First-principles data

formula & space group & case & theory & minimum MLIP antisite pair formation energy (cells relaxed with the MLIP, not with DFT) [eV] & energy above the parent crystal of the most favorable other chemical ordering, from a machine-learning interatomic potential in cells optimized by it and not by DFT (smallest cells, or any if clearly below the parent) [meV per atom] \\
\hline
AgCdGaTe$_{3}$ & I-42d & pair: Ag Cd & a learned potential & 0.23 & 11 \\
Y$_{3}$GaTe$_{2}$ & C2/m & pair: Ga Te & a learned potential & 0.18 & -2 \\